1. TlGeAsO4 (#11): r2SCAN+rVV10 computed band gap 3.38 eV
2. PaCCl (C2/m): HSE06 hybrid DFT computed band gap 0.67 eV